Computed values

The band of the O-H stretch of OH bonded to Si (one mode per cell) at the reacting site after the step Ge-O-H* + HfCl4 → Ge-O-HfCl3* + HCl (earlier: GeCl4 binds at O-H and loses Cl as HCl, then H2O replaces the grafted group's Cl with OH, releasing HCl (three times)) on α-cristobalite SiO2(101) with 4.9 single silanols per nm² (1.6 nm² cell) was studied in PBEsol (remark: not checked against measurements; the product may have lower forms; rough, from few k-points), where its infrared intensity (per cell, summed over both in-plane directions) equals 420 km/mol.